Zn4S3Te in Amm2 by r2SCAN meta-GGA → enthalpy of formation -0.8 eV/atom
Al₂PtRh in I4/mmm, tetragonal by WC (remark: doubtful: it includes the strain energy of another functional's geometry) → enthalpy of formation -1.0 eV/atom